Calculated properties

Task: estimate the r2SCAN+rVV10 result for MnPt2Se6 [C2/m].
Answer: calculated band gap 0.26 eV

Q: What does DFT-HSE06 give for TcSO6F [P2_1/c]?
A: The calculated band gap is 4.37 eV.